{"formula": "KAg5Cl6", "sg": "C2/m", "xc": "r2SCAN", "density of states effective mass for electrons [m0]": 0.33, "effective DOS N_c (T = 300 K) [per cm³]": 4.8e+18, "energy separation between the two lowest conduction bands [eV]": 2.77, "hole effective mass [m0]": 1.8, "valence band DOS mass [m0]": 5.8, "valence band effective density of states N_v at 300 K [per cm³]": 3.5e+20}